| Formula | Space group | System | Functional | Result |
|---|---|---|---|---|
| SiC | P6₃/mmc | under uniaxial strain of -1% in the [112̄0] direction | DFT-LDA | density of states N(E) averaged over approximately E_F ± 0.2 eV 0.117 states/eV per atom; total energy per atom referenced to zero strain 1.490 meV/atom; σ_uniaxial (tensile > 0) -5.789 GPa |
| SbNbSe₄ | P6̄m2 | - | r2SCAN+rVV10 | density of states N(E) averaged over approximately E_F ± 0.2 eV 0.780 states/eV per atom |